Calculated properties

With r2SCAN + SOC, we obtain for BeIBr in Ima2 a valence-band spin splitting of 6 meV, a k-linear spin-splitting coefficient of the valence band of 0.21 eV Å and a SOC-induced conduction-band spin splitting of 1 meV.